Q: What does r²SCAN give for orthorhombic KLiCd2Bi2 (space group Amm2, orthorhombic)?
A: The theoretical density is 6.16 g/cm³, the decomposition energy (negative if stable) is 53 meV atom⁻¹, the energy of cohesion is 1.86 eV per atom and the total DOS at the Fermi energy is 0.038 per eV per atom.

Task: estimate the r²SCAN result for cubic Sc2CuHg (space group Fm-3m, cubic).
Answer: theoretical density 7.61 g/cm³, decomposition energy (negative if stable) 28 meV atom⁻¹, energy of cohesion 3.46 eV per atom and total DOS at the Fermi energy 0.68 per eV per atom

Task: estimate the r2SCAN+U result for triclinic LiCr2VO7 (space group P1, triclinic).
Answer: theoretical density 3.59 g/cm³

Task: estimate the r²SCAN result for monoclinic Fe2Ni2SiP (space group P21/m, monoclinic).
Answer: mean atomic volume 11.3 Å^3/atom

Task: estimate the DD-r2SCANH with spin-orbit coupling result for Zn2SiO4 (space group I-42d).
Answer: excess of the smallest direct bandgap over the fundamental bandgap at the DD-r2SCANH level 0.07 eV

Task: estimate the HSE result for BaPtCl6 (space group F-43m).
Answer: calculated minimum direct energy gap 3.01 eV

Q: What does r²SCAN give for YOsIrB2 (space group C2/c)?
A: The net magnetization is 0.00 Bohr magnetons per atom.

Q: What does GGA-PBE give for orthorhombic La2Ir3Si2 (space group Amm2, orthorhombic)?
A: The net magnetization is 0.00 Bohr magnetons per atom.